compound, symmetry, system, theory, remark, result
α-Al2O3, R-3c, "Re on Al's site, net spin 3 μB at charge +1 and 2 μB at charge 0", DD-r2SCAN, -, (0/+1) level relative to the valence band maximum 5.80 eV; (0/+1) level's depth below the conduction band minimum 4.34 eV
ferroelectric orthorhombic hafnium oxide, -, "N replacing O, O site with Hf coordination number 3 and average bond distance 2.10 Å, supercell moment 1 μB for charge +4, 0 μB for charge +3", DD-r2SCAN, it has rearranged away from the named sites; one charge is never the lowest (negative U), (+3/+4) level relative to the valence band maximum 1.31 eV; (+3/+4) level's depth below the conduction band minimum 5.56 eV
silicon, -, "Cr-In pair (Cr_i–In_Si), total spin moment of 4 μB in the +1 charge state and 5 μB in the 0 charge state", HSE06, -, (0/+1) level relative to the valence band maximum 0.34 eV; (0/+1) level's depth below the conduction band minimum 0.80 eV
HZO, Pc, "N replacing O, on the O sublattice with 2 Hf and 2 Zr neighbours, average bond length 2.19 Å, total magnetization 1 μB for q = +4 and 0 μB for q = +3", HISS, it has rearranged away from the named sites; one charge is never the lowest (negative U); this method missed its lab check, (+3/+4) level relative to the valence band maximum 1.65 eV; (+3/+4) level's depth below the conduction band minimum 4.85 eV